Simulation summary

We ran r2SCAN on ordered NbW0.5Mo0.5 in F-43m and found that its a is 6.441 Å.
When the (11-20) surface of La2PtAl in R3m (6.8 Å film) is calculated with r2SCAN, the mean NN distance is 2.796 Å, the slab thickness d between the centres of the outermost atoms is 4.845 Å and the minimum nearest-neighbour distance is 2.444 Å.
We ran LDA on Cr4InAlC2 in P-6m2 and found that its density of states within about 0.2 eV of the Fermi energy is 0.895 states/eV per atom.
We ran PET-MAD-S 1.6 (machine-learned potential) on Ca2Pd2Sn3Ge in Cm and found that its bulk modulus K is 64 GPa.